Calculated properties

With ωB97M-V/SMD//B3LYP-D4, we obtain for aqueous-phase Hf–N bond scission by F⁻ in the model cluster HfF3-NH2 for the oxidised surface of hafnium nitride (3 further explicit waters, etchant at 1 mol/L, a path on which the metal first binds the new group) (remark: this method missed its lab check; the metal has fewer neighbors than in many solids, so may react far more easily than its film; the metal may hold too few waters; ωB97M-V's barriers on metals are below measured ones) a Gibbs free energy barrier at 25 °C (largest rise from the reactants or any preceding minimum) of 48.9 kJ mol⁻¹ and a log10(k_Eyring/s⁻¹) per bond at 25 °C with 1 mol/L etchant of 4.2. With rev-vdW-DF2//r²SCAN+rVV10, we obtain for the etch step (*Si)3Si(OCH3) + HF(g) → (*Si)2SiF(OCH3) + *SiH (HF breaking the Si-Si back bond) on slab of Si(111) whose top-layer atoms are each capped with one H (1.15 nm² cell) (remark: r2SCAN+rVV10 missed its lab check on barriers) an E(TS) − E(adsorbed reactants) of 1.85 eV, a saddle-point energy relative to the separated-reactant asymptote of 1.41 eV and an E_a (reverse) of 1.86 eV. Calculations on a complex of a Zr-on-La substitution and a N-on-O substitution in hexagonal La2O3 [#164] (charge +3, spin 1/2, on the O site with 4 La at a mean 2.39 Å, about C1 symmetry, nucleus: O with 1 Zr at 2.14 Å and 4 La at 2.70 to 2.94 Å, 2.73 Å from the atom with the most spin) with r²SCAN on HSE06 geometries yield a ¹⁷O C_Q of 1.21 MHz and a N↑ − N↓ in the atom's Voronoi cell of 0.025 electrons. Calculations on the aqueous cleavage of the Si-O bond of SiF-O at a bridgehead of the cage Si(OSiH2O)3SiH (a cluster model of SiO2) by F⁻ (3 further explicit waters, etchant at 1 mol/L, associative path) with ωB97M-V/SMD//B3LYP-D4 (remark: this method missed its lab check; the change with temperature is unreliable) yield a Gibbs free energy barrier at 80 °C (largest rise from the reactants or any preceding minimum) of 60.5 kJ mol⁻¹ and a log10(k_Eyring/s⁻¹) per bond at 80 °C with 1 mol/L etchant of 3.9. Calculations on an O atom (bonded to 2 In and 2 Zn; 2.97 Å from the defect) at an O vacancy holding one H (charge -1; as H on metal; the missing O was bonded to 2 In and 2 Zn; nearest metals Zn at 1.8 Å, In at 2.3 Å, In at 2.4 Å, Zn at 2.7 Å and Zn at 3.6 Å) in amorphous indium zinc oxide with an atomic In:Zn ratio of 1:5 with LAK on r²SCAN geometries (remark: such values missed their lab check; a learned potential made the glass; it may ionize in a larger cell; metals trap two of the electrons, and in HSE06 such forms are almost never as stable as charge +1) yield a nuclear quadrupole coupling constant C_Q of ¹⁷O of 2.10 MHz. Calculations on adsorbed PH3 on a bare monoclinic WO3 (001) surface (coverage 0.92 per nm², intact) with HSE06-D3//r²SCAN+rVV10 (remark: not checked against measurements) yield an E_slab+ads − E_slab − E_ads,free of -0.88 eV. Calculations on the gas-phase reaction Ru(C2H5)Cp(CO)2 + SiH(OSiH3)3 → RuH(C2H5)(CO)2 + Si(OSiH3)3(cyclo[CHCHCHCHCH]) (second reactant: a molecular model of a hydride; surface modeled: silica) with r²SCAN-D4//ωB97X-D3(BJ) (ωB97X-V for some structures) (remark: not checked against measurements) yield a molar reaction enthalpy Δ_rH at T = 298 K of 145.5 kJ mol⁻¹. With PW6B95-D3(BJ)//ωB97X-D3(BJ), we obtain for the product-side complex in the gas-phase protolytic ligand exchange NiCl2 + HI → NiClI + HCl (triplet) (remark: not checked against measurements) an enthalpy at 298 K with respect to the infinitely separated reactants of -53.3 kJ mol⁻¹. Calculations on Ni3Al [#221] (L12 structure, in shear on (111) along [-1-12], other stresses relaxed) with DFT-PBEsol (remark: past the first instability in PBEsol) yield a min. phonon freq. (17.5% shear strain, small-supercell q-points, excl. Γ acoustic modes, imaginary if < 0) of -1.61 THz, a min. phonon freq. (21% shear strain, small-supercell q-points, excl. Γ acoustic modes, imaginary if < 0) of -2.49 THz and a min. phonon freq. (24.5% shear strain, small-supercell q-points, excl. Γ acoustic modes, imaginary if < 0) of -3.04 THz. Calculations on vacancy-compensated Er-doped Pca2₁ Hf0.5Zr0.5O2, Er on 6.25% of cation sites and vacancies on 1.56% of O sites ((111) film at -2% biaxial strain, one quasi-random Hf15Zr15Er2O63 cell, uniform polarization reversal through the tetragonal structure) with HSE06 on r²SCAN+rVV10 geometries (remark: not checked against measurements) yield a transition-state energy for polarization switching, relative to the initial polar state of 38.4 meV per formula unit. With PBEsol ΔSCF on r²SCAN+rVV10 geometries, we obtain for an F atom (bonded to Ru of the surface; one of 3 alike) of reacted ClF3 (split into Cl (on Ru) and 3 × F (on Ru)) on Ru(0001)-(2×2) with 0.25 ML of O in hcp sites (coverage 0.99 per nm²) (remark: not checked against measurements; other products may be lower) a ΔE_B(F 1s) + Φ(adsorbate-free surface), relative to the average over 3 F bonded to Cl in gaseous ClF3 of -5.69 eV. Calculations on the (01-11) surface of SiO2 [P3121] (α-quartz structure, 16.7 Å slab, with a stepped cut in a cell of 7.31 × 9.83 Å at 110°) with DFT-r2SCAN (remark: the slab may have begun to change phase, so it may depend on the thickness; the clean faces are a reconstruction, which may need heat to form; may depend on the slab's thickness; the indices depend on the axes' setting, which may be turned 180° about c from the usual one; on a k-mesh that may miss the band edges) yield a calculated slab E_g (incl. surface states) of 5.94 eV. Calculations on an O vacancy near the interface of amorphous La2O3 on amorphous SiO2 (5.8 Å into the amorphous SiO2 from interface 2, at a site bonded to 2 Si) with TASK (remark: one site in one model; a metastable level in HSE06; includes a wider rearrangement of the stack; not converged with the cell's size; an unsure charge correction; the same calculation in HSE06 missed its lab check) yield a +2/+1 trap level above the valence band edge of amorphous La2O3 of 4.23 eV. Calculations on the Ruddlesden-Popper phase Ca4Ti3O10 ((001) film at +2% biaxial strain, space group Pc) with DD-PBE0 on r²SCAN+rVV10 geometries (remark: not checked against measurements; the Ruddlesden-Popper cell can't hold tilts that may lower it) yield a calculated energy band gap of 4.22 eV. With DFT-PBEsol, we obtain for (Na, Ga)-codoped w-ZnO with Na on 16.7% and Ga on 16.7% of cation sites (stress-free, one quasi-random Zn32Na8Ga8O48 cell, uniform polarization reversal through the layered hexagonal structure) (remark: not checked against measurements) a transition-state energy for polarization switching, relative to the initial polar state of 76.3 meV per formula unit, a total energy change on polarization reversal with the dopant configuration frozen of -3.7 meV per formula unit and a ferroelectric polarization P_s along c, half of the total reversal 2P_s of 82.3 μC/cm2. With r²SCAN on HSE06 geometries, we obtain for a complex of a Zn-on-Ga substitution and a C-on-O substitution in β-Ga2O3 [#12] (charge 0, spin 1/2, on the Ga site with 4 O at a mean 1.84 Å and the O site with 3 Ga at a mean 1.87 Å, about C1 symmetry) a total net spin on carbon atoms of 0.64 electrons, a total net spin on gallium atoms of 0.04 electrons, a total net spin on oxygen atoms of 0.22 electrons and a total net spin on zinc atoms of 0.11 electrons.